DFT results

Crystal; Symmetry; Case; Method; Remark; Hole eff. mass (directional harmonic avg.) [m_0]
Na2NiCrF7; Imma; -1% biaxial strain in the (001) plane; PBEsol; doubtful; 6.045